DFT (LDA) gives Ta2Si (space group P-3m1) (-1% biaxial strain in the (10-10) plane) a density of states within about 0.2 eV of the Fermi level of 0.431 states/eV per atom and a mean Fermi velocity of 5.094 10⁵ m/s.
HSEsol predicts that tetragonal TiCu₂Sn (space group P4/mmm) has a volume of 15.1 Å³/atom.
DFT (r2SCAN) gives ZrTa2W3 (space group P2/m) a density of states within about 0.2 eV of the Fermi level of 0.966 states/eV per atom, a Drude plasma energy (mean over directions) of 6.491 eV and a resistivity times mean free path, ρλ (mean over directions) of 7.092 10⁻¹⁶ Ω m².
PET-OMat-S (machine-learned potential) gives Ba2CaPbTe4 (space group P2/m) an energy of formation of -1.39 eV/atom.
SevenNet-0+D3(BJ) (machine-learned potential) predicts that monoclinic ordered Hf₀.₅Zr₀.₅S₂ (space group P2/m) has a lowest optical phonon at the zone centre (negative if imaginary) of 28.11 cm⁻¹.
DFT-PBEsol gives rhombohedral MgBi₂ZrO₆ (space group R3̄) a shear modulus (Hill average) of 55.47 GPa, a Young's modulus (Hill average) of 139.2 GPa, an elastic constant C11 of 187.1 GPa, an elastic constant C12 of 82.70 GPa and an elastic constant C13 of 44.63 GPa.
DFT (LDA) gives Sc3In2N5 (space group I4/mmm) (remark: doubtful: the gap is so narrow that the bands may be inverted) a mean electron mass of 0.27 m_e.
DFT (r2SCAN) predicts that tetragonal NaLi₂BN₂ (space group I4/mmm) has an energy of formation of -0.92 eV/atom.
DFT-PBEsol predicts that tetragonal ScHfCu₄ (space group P4/mmm) (in the unit cell of ScHfAu₄) has a phonon-limited resistivity at 300 K of 36.7 μΩ cm.
DFT (r2SCAN) gives ZrVNi2Ge4 (space group P4mm) (on the lattice of ZrTiNi2Ge4) a mean distance to the nearest neighbour of 2.534 Å and a mean distance from the V site to its 12 nearest neighbours of 2.771 Å.
r²SCAN+D3(BJ) gives laitakarite (Bi₄Se₂S) (under 3 GPa) a change in volume of -6.657 %.
sX-LDA gives hexagonal CaAuSb (space group P6₃mc) (under uniaxial strain of -2.4% in the [11̄00] direction) a density of states within about 0.2 eV of the Fermi level of 0.040 states/eV per atom.
MACE-MPA-0 (machine-learned potential) gives rhombohedral Pd₂CuSn₄ (space group R3̄m) an energy of formation of -0.31 eV/atom.
optPBE-vdW gives A15 Nb₃Rh (+1% strain along the [110] axis, no transverse cell relaxation) a density of states within about 0.2 eV of the Fermi level of 0.811 states/eV per atom, an energy relative to the unstrained cell of 1.196 meV/atom and a uniaxial stress, positive in tension of 2.947 GPa.
rev-vdW-DF2 predicts that orthorhombic Ca₆PtAg (space group Amm2) (under uniaxial strain of +2.25% in the [010] direction) has a density of states within about 0.2 eV of the Fermi level of 0.724 states/eV per atom, an energy relative to the unstrained cell of 1.075 meV/atom and a uniaxial stress, positive in tension of 0.547 GPa.
rVV10 predicts that monoclinic GaSc₃SeTe₅ (space group Pm) has a density of states within about 0.2 eV of the Fermi level of 0.147 states/eV per atom.
BEEF-vdW predicts that monoclinic RbKAuP (space group P2₁/m) has a transverse speed of sound in a polycrystal of 1.302 km/s and an elastic Debye temperature of 137.3 K.
SevenNet-0 (machine-learned potential) gives tetragonal Ta₄Nb₇Mo (space group I4/mmm) a bulk modulus of 194 GPa.
HSE06+D3(BJ) predicts that trigonal Hf₂PtS₅Se (space group P3m1) (+2% strain along the [11̄00] axis, no transverse cell relaxation) (remark: without LO-TO splitting) has a top optical phonon of 353 cm-1.
hybrid DFT (HSE06) gives Na2Li2SSe (space group P4mm) a calculated band gap of 3.73 eV.
DFT (r2SCAN) gives trigonal ZrGe₂O₆ (space group P3̄1m) (remark: doubtful) a mean electron mass of 0.89 m_e.
DFT-PBEsol gives tetragonal Y₂TaVO₈ (space group I4̄m2) a mean electron mass of 1.50 m_e.
WC gives rhombohedral GeC (space group R3̄m) (-1.5% equibiaxial strain in (101̄0)) a volume of 12.0 Å³/atom.
DFT (r2SCAN) gives In2Ga3AsBi4 (space group Imm2) an energy of formation of -0.08 eV/atom.
DFT (r2SCAN) predicts that Sb2GeS (space group I-42d) has a density of states within about 0.2 eV of the Fermi level of 0.515 states/eV per atom.
hybrid DFT (HSE06) predicts that trigonal CrSeTe (space group P3m1) has a density of states within about 0.2 eV of the Fermi level of 0.348 states/eV per atom, a spin polarisation near the Fermi level of 20.39 % and a largest spin moment on one atom of 3.136 μB.
PBEsol+D3 predicts that tetragonal SrZn₂As₂ (space group I4/mmm) (remark: doubtful: it includes the strain energy of another functional's geometry) has an energy of formation of -0.59 eV/atom.
mBEEF predicts that orthorhombic BaNi₂Si (space group Pmmn) has a volume of 19.7 Å³/atom.
DFT (r2SCAN) predicts that tetragonal CuAl₃As₂Se₂ (space group P4̄m2) has a hole mass (harmonic mean over directions) of 0.499 m_e.
PBEsol+D3(BJ) predicts that tetragonal K₆Au₄BrCl (space group I4/mmm) (remark: doubtful: it includes the strain energy of another functional's geometry) has an energy of formation of -0.69 eV/atom.
DFT (r2SCAN) predicts that rhombohedral AgI₃ (space group R3̄m) has an energy of formation of -0.31 eV/atom.
PBEsol+DMFT predicts that BaNiPF (space group P4/nmm) (-1.6% biaxial strain in the (001) plane) has a largest lasting moment of a d shell in the paramagnet of 0.043 μB, a largest instantaneous moment of a d shell of 0.918 μB and a mass enhancement of the quasiparticles of 1.115.